Computed values

At the MACE-MPA-0 (machine-learned potential) level, TiRhCo4 (space group F-43m, No. 216) shows an isotropic aggregate VP of 6.036 km/s, a polycrystalline transverse sound velocity of 3.084 km/s and a Debye temperature ΘD from the average sound velocity of 445.3 K.